DFT results

a-SiO2 (4.1 OH/nm²), reaction [C6H4N3]* + HfCl4 → Cl* + [C6H4N3]HfCl3 at a full inhibitor layer of benzotriazole (bound by benzotriazole + OH* → C6H4N3* + H2O; 2.1 per nm²), less one molecule per cell,, 1.45 nm² cell, gas at 10 Pa by transition-state theory on r2SCAN+rVV10 (remark: not checked against measurements; an unconfirmed saddle; one patch of a glass that a learned potential made; the reference layer relaxed to a lower form; the slab has a lower form; with estimated vibrations) => log10 of the prefactor of the reaction from the adsorbed state in s⁻¹ at 250 °C 13.1, log10 of the forward rate constant from the adsorbed state (s⁻¹) at 250 °C -3.6
the gas-phase reaction InBr2 → InBr + Br by PBE0-D3(BJ) (remark: not checked against measurements) => bond-breaking enthalpy at 298 K 150.9 kJ mol⁻¹, ΔS(298 K, 1 bar) for the reaction 102 J/(mol K)
InGaZnO4 (R3m) with Ge on 25% of the Zn sites (3.1×10²¹ cm⁻³), crystal with Ga and Zn in separate layers, periodic array of neutral dopants, at the undoped r2SCAN lattice, no spin-orbit coupling by LAK on r2SCAN geometries (remark: not checked against measurements) => energy shift of the bottom of the conduction band on doping, with the cores of the host atoms lined up -0.378 eV, spectral weight P_Km(k) of the conduction band edge state 93 %, atom-projected weight of Ge at the conduction band edge E_C 5.4 %
hydroxylated α-Al2O3(0001) with 15.3 bridging OH/nm², reaction O-H* + SiMe3(NMe2) → O-SiMe3* + HNMe2 (first ligand exchange), 1.37 nm² cell by HSE06-D3(BJ)//r2SCAN+rVV10 (remark: not checked against measurements) => adsorption energy before reaction (negative if bound) -0.91 eV, net reaction energy including product desorption, from separated reactants to separated products -0.66 eV
Mn at the Σ5 (001) twist grain boundary in fcc Rh, most stable site, one solute atom per 0.72 nm² by DFT-r2SCAN => r_min(Mn–Rh) measured from the solute 2.74 angstrom, Bader charge of solute Mn 0.92 e, Hirshfeld magnetic moment on the Mn solute atom 3.95 μ_B, V_Vor(Mn solute) 15.4 Å³
amorphous mixed oxide of indium, gallium and zinc in the atomic proportions 4:2:3, O atom (neighbours Ga at 1.90 Å (which has 4 O), Ga at 1.99 Å (4 O), In at 2.19 Å (5 O), In at 2.54 Å (5 O); 2.11 Å from the defect) at an O vacancy (charge +2; the missing O was bonded to 3 In; nearest metals In at 2.3 Å, In at 2.4 Å, In at 2.7 Å, Ga at 3.0 Å and Zn at 3.1 Å) by DFT-r2SCAN (remark: such values missed their lab check; a learned potential made the glass; includes a lasting rearrangement of the glass; the sign means little, as η is near 1) => nuclear quadrupole coupling constant C_Q of ¹⁷O -2.94 MHz, EFG asymmetry parameter η 0.84
the second transition state in the aqueous oxidation of the Si-H bond of Si(SiH3)2F-H (a cluster model of silicon) by H2O2, 3 further explicit waters, etchant at 1 mol/L, multistep oxidation; at this point: H-O forms, Si-H breaks and O-O breaks by ωB97M-V/SMD//B3LYP-D4 => Si-H WBO (bond to leaving group) 0.64, IAO-derived charge of the silicon center 0.87 e, IAO-derived partial atomic charge on the H being displaced -0.09 e
Sn-segregated Cu(111)/wz-AlN(0001) coincidence interface, Al-terminated, one solute atom per 0.72 nm², matched at 13:9 surface cells, rotated by 13.9°, AlN strained by -2.2% and -2.2% by RPBE (remark: the same calculation in r2SCAN missed its lab check; an idealized interface, with no sites tried inside the AlN; the conductor would break within itself first) => Rice-Wang change in cleavage work per impurity atom (negative when embrittling), impurity left on the Cu side of the cleaved interface -0.82 eV